Calculated properties

Formula	Case	Method	Remark	top of the slab's occupied states referenced to vacuum before the step [eV]	Position of the initial slab's lowest empty electronic state relative to E_vac [eV]	Change in the slab's outward dipole per supercell on going from the initial surface to the saddle point [e Å]
dried amorphous SiO2, with strained, exposed Si and 1.4 free OH per nm²	reaction O-H* + InMe3 → O-InMe2* + CH4 (first ligand exchange), 1.45 nm² cell	r2SCAN+rVV10	one patch of a glass that a learned potential made	-8.00	-2.22	0.13